First-principles data

* 4H-CSi (P6<sub>3</sub>mc), C–O defect pair (C<sub>Si</sub>–O<sub>C</sub>), charge-state-specific ground-state geometry: DD-r²SCAN (remark: not checked against measurements) minimum principal component of the elastic dipole tensor, charge state +2, Fermi level at the valence band maximum (positive for expansion) -26.6 eV, intermediate principal value of the elastic dipole tensor (positive = expansive) for charge state +2, Fermi level at the VBM -16.1 eV, elastic dipole tensor, max. principal value (q = +2, E<sub>F</sub> at VBM, > 0 for expansion) 4.5 eV
* AlRh (Pm-3m), random substitution of aluminum by copper, Al-site fraction 24%, overall site fraction 11.8/100: DFT-PBEsol d<sub>min</sub>(Cu–Cu) 2.89 Å, d<sub>min</sub>(Cu–Al) 2.90 Å, d<sub>min</sub>(Cu–Rh) 2.52 Å, d<sub>min</sub>(Al–Al) 2.91 Å, d<sub>min</sub>(Al–Rh) 2.49 Å, d<sub>min</sub>(Rh–Rh) 2.91 Å
* amorphous InGaZnO<sub>4</sub> quenched at 270 K/ps, O atom (bonded to 2 In and 1 Ga at 1.83 to 2.30 Å), pristine, quenched model 4: DFT (r2SCAN) (remark: such values missed their lab check; a learned potential made the glass) electric quadrupole coupling constant C_Q of the O-17 nucleus 5.37 MHz, asymmetry parameter of the nuclear quadrupole interaction 0.61
* HfO<sub>2</sub>-covered Si(001), O atom (bonded to 3 Hf at 2.03 to 2.11 Å; 2.6 Å from the defect's centre; 5.2 Å into the amorphous HfO2 from the interface) at an O vacancy (charge 0; 4.2 Å into the amorphous HfO2 from the interface) in a stack: HSE06 ΔSCF (remark: atoms' shifts narrowly missed their lab check; one small model of the interface) E<sub>B</sub>(O 1s, with defect) − E<sub>B</sub>(O 1s, same atom without defect) 0.01 eV
* alpha-quartz O<sub>2</sub>Si, Li interstitial (Li<sub>i</sub>), μ<sub>tot</sub>(q = 0) = 1 μB, μ<sub>tot</sub>(q = -1) = 0 μB: HISS (remark: one charge is never the lowest (negative U); such values missed their lab check) Franck–Condon relaxation energy in charge state 0 after a vertical transition from charge state -1 2.31 eV, Franck–Condon relaxation energy in charge state -1 after a vertical transition from charge state 0 2.79 eV
* amorphous In-Ga-Zn-O (In:Ga:Zn = 3:1:2), Ga atom (bonded to 4 O at 1.82 to 1.94 Å), pristine, quenched model 4: r²SCAN with semicore states (remark: such values missed their lab check; a learned potential made the glass) ⁷¹Ga quadrupolar coupling constant C_Q 21.8 MHz
* isolated neutral O–Sn diatomic system, b = 0 trajectory on the lowest electronic state found, as a function of relative translational energy: scalar-relativistic PBE0 (remark: not checked against measurements) apsis of the collision at 1 eV 1.425 Å, apsis of the collision at 3 eV 1.385 Å, apsis of the collision at 10 eV 1.289 Å, apsis of the collision at 30 eV 1.139 Å, apsis of the collision at 100 eV 0.904 Å, apsis of the collision at 300 eV 0.678 Å
* F-for-O substitution in amorphous In-Zn oxide with 1 In to every 2 Zn, 4-fold O site, pre-defect distances 1.95/1.98 Å to Zn and 2.17/2.28 Å to In: HISS (remark: a learned potential made the glass; not checked against measurements; one site in one model) transition level (+/−) below E<sub>c</sub> -1.12 eV
* diamond-cubic Ge, substitutional Cu impurity (Cu<sub>Ge</sub>), defects of charge -3 at 1 × 10²⁰ cm⁻³, no scattering by free electrons or holes: PBEsol (partly with r²SCAN force constants) + T-matrix and Boltzmann transport (remark: the same calculation in r2SCAN missed its lab check on dopants that give free carriers; from a small supercell, whose images affect the defect strongly; the host's gap nearly or wholly closes in this functional; sensitive to a small gap between the defect's levels) mode-averaged phonon scattering rate at 0.5 THz due solely to defect-induced mass disorder 0.00022 ns⁻¹, mode-averaged phonon scattering rate at 1 THz due solely to defect-induced mass disorder 0.0041 ns⁻¹, mode-averaged phonon scattering rate at 1.5 THz due solely to defect-induced mass disorder 0.036 ns⁻¹, mode-averaged phonon scattering rate at 2 THz due solely to defect-induced mass disorder 0.29 ns⁻¹, mode-averaged phonon scattering rate at 3 THz due solely to defect-induced mass disorder 0.62 ns⁻¹, mode-averaged phonon scattering rate at 4 THz due solely to defect-induced mass disorder 0.14 ns⁻¹
* tetragonal (P42/nmc) Hf0.5Zr0.5O2 with La on 6.25% of the cation sites and compensating vacancies on 1.56% of the O sites, clamped to the polar phase's (111) plane at -3% biaxial strain, in its own lowest orientation, one quasi-random Hf15Zr15La2O63 cell: r²SCAN+rVV10 (remark: not checked against measurements; the tetragonal cell is distorted, and is tetragonal only on average) pseudocubic lattice parameter, shortest axis 5.134 Å, pseudocubic lattice parameter b<sub>pc</sub>, with a<sub>pc</sub> ≤ b<sub>pc</sub> ≤ c<sub>pc</sub> 5.142 Å, pseudocubic long-axis length 5.327 Å
* SiOCN glass (H atomic fraction 11%, model stoichiometry Si<sub>40</sub>O<sub>40</sub>N<sub>18</sub>C<sub>10</sub>H<sub>14</sub>), reaction Si-O + H2O → Si-OH + H-O of one molecule with one Si-O bond, single representative site, bond length 1.66 Å, bond angle 120° at the leaving O, nearest neighbors 2 O, 1 N and 1 C for the attacked Si and 2 Si for the leaving O: r²SCAN on r²SCAN+rVV10 geometries (remark: not checked against measurements; the glass is a bond-switching model) pre-reaction complex (PRC) formation energy from the free gas molecule and the empty glass host -0.31 eV
* AlBr2I adsorbed on Al-terminated γ-TiAl(110): RPBE//rev-vdW-DF2 (remark: the same calculation in rev-vdW-DF2 missed its lab check on binding energies) ΔG<sub>ads</sub> (harmonic approximation, 200 °C, 10 Pa) 0.08 eV, ΔG<sub>ads</sub> (harmonic approximation, 300 °C, 10 Pa) 0.35 eV, ΔG<sub>ads</sub> (harmonic approximation, 400 °C, 10 Pa) 0.62 eV
* Si<sub>44</sub>N<sub>62</sub>H<sub>26</sub> model of a-SiN:H with 20% hydrogen content, reaction Si-H + H2S → Si-SH + H2 of one molecule with one Si-H bond, at one 1.48 Å bond picked as typical, with the attacked Si bonded to 2 H and 2 N, and the leaving H to 1 Si, in the product: r²SCAN+rVV10 (remark: the glass is a bond-switching model) Si–S distance (attacked atom to the molecule's S) 2.12 Å
* electron-induced ion-pair dissociation of gaseous MoO<sub>2</sub>Cl<sub>2</sub>(AsH<sub>3</sub>) into AsH<sub>3</sub>⁺ and MoO<sub>2</sub>Cl<sub>2</sub>⁻: PBE0-D3(BJ)//ωB97X-D3(BJ) (remark: not checked against measurements) thermochemical reaction threshold ΔE(0 K) 7.19 eV
* antipolar orthorhombic (Pbca) Hf0.5Zr0.5O2 with La on 3.12% of the cation sites and Ta on 3.12% of the cation sites, stress-free, one quasi-random Hf15Zr15LaTaO64 cell: HSE06 on r²SCAN+rVV10 geometries (remark: not checked against measurements) calculated electronic band gap (counting any defect levels) 5.27 eV
* adsorbate cyclo[CH<sub>2</sub>CH<sub>2</sub>CH<sub>2</sub>CH<sub>2</sub>CH] on a Ti<sub>5</sub>Si<sub>3</sub>(0001) slab with Si and Ti both in the terminating layer: r²SCAN+rVV10//rev-vdW-DF2 (remark: the same calculation in rev-vdW-DF2 missed its lab check; run without spin, with rev-vdW-DF2's change with spin added; the program warned about an electronic state) formation energy with CH<sub>4</sub>(g) and H<sub>2</sub>(g) as reference states 2.57 eV
* bare Ru(0001) versus methylated amorphous SiO2 (a model of SiOCH), with 2.8 Si-CH3 and 1.4 OH per nm², initial uptake of tricarbonyl(trimethylenemethane)ruthenium after the inhibitor N,N-dimethylaniline (100 Pa; a full layer wherever it stays), precursor at 10 Pa: transition-state theory on r²SCAN+rVV10 (no better than guessing on published processes) (remark: this method missed its lab check on sticking probabilities; first steps on ideal surfaces, not a film's selectivity; one patch of a glass that a learned potential made; the limits are for a further step that takes 1 s or no time; the slab may have a lower form; this approach missed its lab check on selectivity; uptake on Ru(0001) is rough; uptake on SiOCH may be too low) log10 uptake-rate ratio, Ru(0001) over SiOCH, at 250 °C (lower bound) -1.5, log10 uptake-rate ratio, Ru(0001) over SiOCH, at 350 °C (lower bound) -1.4, upper limit of log10(R_Ru(0001)/R_SiOCH) for uptake at 250 °C -0.1, upper limit of log10(R_Ru(0001)/R_SiOCH) for uptake at 350 °C 2.0
* SiN(CH<sub>3</sub>)<sub>2</sub>* + H* → HN(CH<sub>3</sub>)<sub>2</sub>* + Si* on NbSi<sub>2</sub> (10-12), Si-terminated surface: RPBE//rev-vdW-DF2 (remark: not checked against measurements) Δ<sub>r</sub>E for separately adsorbed species 0.49 eV
* atomic O adsorbed on GaN(10-10), with one NH2 on each top Ga and one H on each top N, coverage 1.01 per nm²: rev-vdW-DF2//r²SCAN+rVV10 (remark: not checked against measurements; at best metastable, as a reacted form is lower in r2SCAN+rVV10) adsorption energy (negative if bound) -3.20 eV, adsorption energy relative to ½ O<sub>2</sub> -0.12 eV
* Al(C2H5)Cp adsorbed on Al/Ni-terminated NiAl(110): rev-vdW-DF2 d<sub>min</sub>(Al–Ni), adsorbate Al to surface Ni 2.43 Å, shortest adsorbate-surface Al-Al bond length 2.82 Å, length of the longest Al-C bond within the adsorbed species 2.13 Å, longest intra-adsorbate C-C bond length 1.53 Å
* c-Si, Co interstitial (Co<sub>i</sub>), charge +1, spin 1, about Td symmetry, nucleus: Co with 10 Si at 2.42 to 2.74 Å, part of the defect and with the most spin: PBEsol on HSE06 geometries (remark: not checked against measurements) C<sub>Q</sub>(⁵⁹Co) 0.00 MHz
* zinc-blende Si<sub>0.5</sub>Ge<sub>0.5</sub>, interstitial Si (Si<sub>i</sub>), atomically ordered alloy, net magnetization 1 μB/cell (q = +1), 0 μB/cell (q = 0): HSE06 + one-dimensional multiphonon theory (remark: one charge is never the lowest (negative U); one vibration describes it poorly; such values missed their lab check badly, and real capture can be far faster) direct NMP hole capture cross section, 300 K, charge state 0 3.5e-15 cm², direct NMP hole capture cross section, 150 K, charge state 0 1.3e-15 cm², direct NMP hole capture cross section, 450 K, charge state 0 4.2e-15 cm², hole trapping coefficient at room temperature via direct multiphonon emission, trap charge state 0 prior to capture 6e-08 cm³/s, apparent activation energy E<sub>σ</sub> for hole capture at charge 0, from the cross-section near 300 K 0.02 eV
* the reaction Si3H8* + Cl* → SiH3SiH2SiH2* + HCl* on Si-terminated CoSi2(111): r²SCAN+rVV10//rev-vdW-DF2 (remark: not checked against measurements; an adsorbed state has a lower form, perhaps behind a barrier; a pose with a barely broken bond is lower) Δ<sub>r</sub>E for separately adsorbed species 0.08 eV
* interstitial Cl in a non-crystalline In-Ga-Zn mixed oxide (In:Ga:Zn = 1:3:2 by moles of metal), at a site where it rests at charge -1 as a chloride ion, with Cl bonded to Zn at 2.37 Å, Ga at 2.60 Å, In at 2.89 Å, Fermi level at the conduction band minimum, against ½Cl2: DFT (r2SCAN) (remark: a learned potential made the glass; not checked against measurements; one site in one model) formation energy of the defect in the -1 charge state -1.52 eV